ThCr2Si2-type TbIr₂Si₂ (001) | RPBE | RPBE activation energy for N₂* dissociation: 0.56 eV | RPBE molecular adsorption energy of N₂: -0.32 eV | RPBE dissociative adsorption energy of N₂ (adjacent fragments): -2.20 eV